Calculations on hcp Dy [P6$_3$/mmc] with rVV10 (remark: 4f moments left out) yield a spin magnetic moment of Dy of 0.00 μB. In the lab, it shows an ordered moment of 9.5 μB (hexagonal, for Dy, neutron diffraction). With r2SCAN, we obtain for B1 PrAs a ΔH$_f$ of -1.77 eV/atom. When it is measured, the formation enthalpy is -73.4 kcal/mol (NaCl structure).